First-principles data

Compound  Space group  Case  Method  Remark  Result
dissociative electron attachment to gas-phase IrCl(CO)₃ yielding Ir(CO)₃⁻ + Cl  -  -  ωB97M-V//ωB97X-D3(BJ)  not checked against measurements  thermodynamic threshold energy at 0 K 1.61 eV
tetragonal Au2 Si2 Y1  I4/mmm  -  PBEsol + Boltzmann transport  the same calculation in r2SCAN missed its lab check  electrical resistivity due to phonon scattering at 673 K, current along a 39.8 micro-ohm cm; c-axis phonon-limited resistivity at 673 K 36.7 micro-ohm cm; direction-averaged phonon-limited resistivity at 673 K 38.7 micro-ohm cm
MoOI₄* on the Si-terminated hexagonal MoSi₂(101̄1) surface  -  -  detailed balance with unit sticking on RPBE//rev-vdW-DF2  the same calculation in rev-vdW-DF2 missed its lab check on binding energies  log10 of the rate constant for desorption in s⁻¹ at 200 °C 0.3; log10 of the rate constant for desorption in s⁻¹ at 300 °C 3.5; log10 of the rate constant for desorption in s⁻¹ at 400 °C 5.7
P42/nmc tetragonal ZrO₂:(Ta,N), Ta on 3.12% of cation sites, N on 1.56% of anion sites  -  σ = 0, single SQS configuration, Zr₃₁TaO₆₃N  r2SCAN+rVV10  -  mean Born effective charge on Ta atoms 5.87 e; mean Born effective charge on Zr atoms 5.46 e; mean Born effective charge on O atoms -2.73 e; mean Born effective charge on N atoms -3.21 e
amorphous HfO2 with 6.7 OH per nm²  -  reaction O-H* + HfI4 → O-HfI3* + HI at a full inhibitor layer of trimethoxy(propyl)silane (bound by Si(nPr)(OMe)3 + H* → SiC5H13O2* + CH4O; 2.5 per nm²), less one molecule per cell,, 1.19 nm² cell  r2SCAN+rVV10  not checked against measurements; one patch of a glass that a learned potential made  ΔEr for non-interacting reactants going to non-interacting products -0.77 eV
gas-phase reaction IrBr4 → IrBr3 + Br  -  -  a collision-limit estimate on r2SCAN-D4//PBE0-D3(BJ)  not checked against measurements; a ground state's spin is unsure  log10 of the upper-bound first-order rate constant (s⁻¹) in the high-pressure limit at 200 °C -5.7; log10 of the upper-bound first-order rate constant (s⁻¹) in the high-pressure limit at 300 °C -1.8; log10 of the upper-bound first-order rate constant (s⁻¹) in the high-pressure limit at 400 °C 1.0
amorphous indium gallium zinc oxide with an atomic ratio of In:Ga:Zn = 4:2:3  -  O atom (neighbours Ga at 1.87 Å (which has 4 O), In at 2.04 Å (5 O), In at 2.19 Å (6 O)), melt-quench model no. 1, without defects, 1 eV smearing, energy calibration from the experimental ZnO peak position  r2SCAN with half a core hole  such values missed their lab check; a learned potential made the glass  oxygen K-edge XAS onset (0.25 Mb cross-section threshold) 531.99 eV; E_centroid (O K-edge XAS, 528–548 eV) 538.75 eV; O K-edge XAS peak position (1st of 3 peaks) 534.5 eV; energy of the 2nd of 3 peaks in the O K-edge XANES 536.9 eV; O K-edge XAS peak energy E_peak (3rd of 3) 538.6 eV
interstitial F in amorphous In-Ga-Zn oxide (In:Ga:Zn = 2:1:2)  -  mean over 3 sites with 2 In + 1 Zn around the defect's anion, Fermi level at the conduction band minimum, against ½F2  hybrid DFT (HSE06)  a learned potential made the glass; not checked against measurements  defect formation energy E^f[X^q] for q = -1 -3.07 eV
gas-phase reaction Ti(SiH3)Cl3 → TiCl3 + SiH3  -  -  PBE0-D3(BJ)  not checked against measurements  bond strength as the dissociation enthalpy at T = 298 K 158.5 kJ/mol; reaction entropy change at 298 K, 1 bar 157 J/(mol K)
rearranged form of hydroxylated hexagonal La2O3(0001), with OH  -  surface unit cell of 1.20 nm²  HSE06//r2SCAN+rVV10  -  highest occupied state of the slab's upper half relative to the vacuum level -5.26 eV; lowest empty level of the top half of the slab, measured from vacuum -0.80 eV
Si₃N₄(0001) (β phase, clean surface)  -  band of the N-C stretch of CH2 bonded to C and N (mixed with the N-C stretch of CH3 bonded to N; skeletal bend at Si bonded to four N; the highest in wavenumber of 3 such; one mode per cell) at the reacting site after the step Hf(NEtMe)4 → Hf(NEtMe)3* + NEtMe*, 1.5 nm² supercell  r2SCAN+rVV10  the product may have lower forms  average interatomic distance in the bonds that stretch 1.452 Å; k∥ (Cartesian, interatomic, along the bond) 18.6 eV/Å²; relative contribution of the named vibration to the band 27 %
[Ni(H₂O)₆]²⁺ + C₂H₂N₃⁻ = [Ni(C₂H₂N₃)(H₂O)₅]⁺ + H₂O (aqueous)  -  ligand, in any protonation state: 1,2,4-triazole  ωB97M-V/SMD//B3LYP-D4 with no outer waters  this method missed its lab check; the method's mean absolute error on like measurements is 8.1 log units  base-10 logarithm of the binding constant K at 25 °C 10.6; standard molar Gibbs energy of reaction at 25 °C -60.7 kJ/mol